DFT (r2SCAN) run on Heusler MnPd2In, substitutional Fe on the Mn site, 1-in-8 replacement finished: unit-cell parameter a = 6.366 Å, ⟨dNN⟩ (dopant site, 8-fold coordination) = 2.719 Å, per-atom volume change ΔV/V0 = -0.454 %
DFT (r2SCAN) run on Li3TaO4 (lithium orthotantalate) [C2/m, no. 12], (010) surface plane, 7.6 Å thick film finished: electron affinity (EA) = 4.75 eV
MS0 run on Pt4Pd3Al [C2/m, no. 12], substitutional Cd on the Al site, 1-in-4 replacement (remark: doubtful: it includes the strain energy of another functional's geometry) finished: energy of substitution = 2.65 eV
DFT (PBEsol) run on Pb4CdS2Se3 [Cm, no. 8] finished: unit-cell parameter a = 7.261 Å, b-axis length = 4.195 Å, c = 17.25 Å, D_calc = 7.933 g cm⁻³, mean NN distance = 2.922 Å, average distance from S to its 6 nearest neighbors = 2.911 Å
DFT (PBEsol) run on Ga2AlPAs2 [C2, no. 5], substitutional Si on the Al site, 1-in-6 replacement (remark: doubtful) finished: energy of substitution = 1.49 eV
DFT (r2SCAN) run on CaNi4Sb2(100) surface [P42/mnm, no. 136], 7.5 Å thick film finished: electronic density of states near the Fermi level (within about 0.2 eV) = 0.900 states/eV per atom
DFT (PBEsol) run on Mg11InY16Ga4 [I4/mmm, no. 139] finished: electronic density of states near the Fermi level (within about 0.4 eV) = 0.874 states/eV per atom
hybrid DFT (HSE06) run on MgLa2GeO6 [R-3, no. 148], substitutional Mo on the Mg site, 1-in-4 replacement finished: unit-cell parameter a = 5.575 Å, c = 13.19 Å, ⟨dNN⟩ (dopant site, 6-fold coordination) = 2.142 Å, per-atom volume change ΔV/V0 = 1.411 %
MACE-MPA-0 (machine-learned potential) run on Ca2Sn2TeSeO12 [C2] finished: B0 = 97 GPa
DFT (r2SCAN) run on Y2NbVSe8 [I-4, no. 82] finished: formation enthalpy = -1.17 eV atom⁻¹
hybrid DFT (HSE06) run on Ta3Mo2 [I4/mmm], neutral H interstitial, 25-atom cell finished: electronic density of states near the Fermi level (within about 0.4 eV) = 0.695 states/eV per atom
DFT (PBEsol) run on Pb2PdCl6 [P21/c, no. 14] (remark: doubtful: it relaxed to a cell whose proportions differ from the given one's by over 8%) finished: calculated electronic band gap = 1.48 eV
hybrid DFT (HSE06) run on Sc5Co4Cu(110) surface [P4/mmm, no. 123], 8.7 Å thick film finished: WF = 3.73 eV
PBEsol+DMFT run on NiAl7 [Fm-3m, no. 225], neutral Ni vacancy, 64-site supercell finished: largest persistent d-electron local moment in the paramagnet = 0.039 Bohr magnetons, maximum equal-time d-shell moment = 0.971 Bohr magnetons
DFT (r2SCAN) run on AuSb3Se3 [P21/m], Si substituting for Sb (next to 2 Au and 3 Se), 1 in 12 finished: electronic density of states near the Fermi level (within about 0.4 eV) = 0.313 states/eV per atom
DFT (PBEsol) run on ordered WS1.4Se0.6, 2D sheet (remark: doubtful) finished: electron affinity (EA) = 3.58 eV